Simulation summary

compound & symmetry & system & method & remark & result \\
\hline
InAl$_{3}$SbAs$_{3}$ & #6 & - & PBEsol & - & minimum optical phonon frequency ω$_{min}$ at the Γ point (imaginary modes negative) 45.32 cm⁻¹ \\
ScGa$_{2}$AlN$_{4}$ & #111 & - & r²SCAN & - & ΔE$_{f}$ -1.1 eV atom⁻¹ \\
Zn$_{2}$Ga & #164 & - & r²SCAN-L & - & mean carrier speed at the Fermi energy 11.59 10⁵ m/s \\
Ni$_{2}$CuAl & #123 & - & PBEsol & - & Debye temperature from elastic constants 510.9 K \\
Sr$_{2}$CaZn & #99 & - & SevenNet-0 (machine-learned potential) & - & second-order elastic constant C$_{44}$ 8.38 GPa; Poisson's ratio (Hill) 0.290; longitudinal sound speed in the polycrystalline material 3.148 km s⁻¹; speed of sound (shear waves, polycrystal) 1.713 km s⁻¹; Debye temperature from elastic constants 167.6 K \\
Zn$_{3}$CoN & #123 & - & r²SCAN+SOC & - & calculated VBM–CBM gap 0.0 eV \\
SrMgYWO6 & Cm & - & HSE06 & - & volume per atom 13 Å³/atom \\
K$_{2}$RuZnC$_{6}$N$_{6}$ & #225 & - & HSE06 & - & ρ 2.230 g cm⁻³; average nearest-neighbor distance 1.606 Å; lattice parameter a 10.61 Å; average distance from the K site to its 24 nearest neighbors 3.796 Å \\
Y$_{2}$Sc$_{2}$AlN$_{5}$ & #160 & - & PBEsol & - & volume per atom 12 Å³/atom \\
Sc4InGaN6 & C2/m & - & rev-vdW-DF2 & doubtful: it includes the strain energy of another functional's geometry & ΔE$_{f}$ -1.4 eV atom⁻¹ \\
ordered Sn$_{0.625}$Si$_{0.375}$ & #6 & - & r²SCAN & - & average distance from the Sn site to its 4 nearest neighbors 2.688 Å \\
MoNi$_{2}$Al & #123 & - & r²SCAN & - & intrinsic resistivity at 300 K 21 μΩ-cm \\
HfTi$_{2}$VN$_{4}$ & #156 & - & HSE06 & - & density of states N(E) averaged over approximately E$_{F}$ ± 0.2 eV 0.329 states/eV per atom \\
Hf$_{4}$PtZn & #65 & - & PBEsol & - & compression modulus 144 GPa \\
rhombohedral SrYB2O6 & R-3 & - & HISS & - & minimum optical phonon frequency ω$_{min}$ at the Γ point (imaginary modes negative) 66.31 cm⁻¹ \\
Hf$_{2}$ZrAlC$_{4}$ & #47 & - & r²SCAN & - & ΔE$_{f}$ -0.6 eV atom⁻¹ \\
ScCu3 & Fm-3m & - & LDA & - & calculated VBM–CBM gap 0.0 eV \\
ScGaAl$_{2}$N$_{4}$ & #156 & - & HSE06 & - & calculated VBM–CBM gap 4.1 eV \\
HfPt$_{2}$Ag & #139 & - & HSE06 & - & minimum optical phonon frequency ω$_{min}$ at the Γ point (imaginary modes negative) 115.6 cm⁻¹ \\
AgLa$_{2}$Y & #99 & in the unit cell of MgLa$_{2}$Y & HISS+SOC & - & calculated VBM–CBM gap 0.0 eV \\
Ti$_{2}$MoAlN$_{2}$ & #44 & - & r²SCAN & - & volume per atom 12 Å³/atom \\
Al$_{2}$NP & #26 & external pressure of 4 GPa & r²SCAN & - & volume per atom 14 Å³/atom \\
ZrS$_{2}$ & #11 & - & GFN1-xTB (tight binding) & doubtful: it relaxed to a cell whose proportions differ from the given one's by over 8% & calculated minimum vertical band gap 0.879 eV \\
Na$_{2}$LaBiTe$_{3}$S & #6 & - & LDA & - & excess enthalpy over a mechanical mixture of P2/m Na$_{2}$LaBiTe$_{4}$ and P2/m Na$_{2}$LaBiS$_{4}$ 4.423 meV atom⁻¹ \\